Calculated properties

Crystal & System & Theory & Remark & E$_{vac}$ − E$_{CBM}$ [eV] \\
\hline
ordered BiBr$_{1.5}$I$_{1.5}$ & isolated sheet, +1.2% in-plane uniaxial strain perpendicular to the shortest lattice vector & r2SCAN & doubtful & 4.04 \\
ordered In$_{0.75}$Ga$_{0.25}$S & isolated sheet, biaxial in-plane strain ε = -1% & HSE03 & doubtful & 4.09 \\
ZnIn2S4 & sheet & r2SCAN & doubtful & 4.12 \\
ordered In$_{0.5}$Ga$_{0.5}$Se & isolated sheet & HSE06 & doubtful & 4.23 \\